compound  symmetry  functional  formation enthalpy [eV atom⁻¹]
Ni2In  Fd-3m  BEEF-vdW  -0.02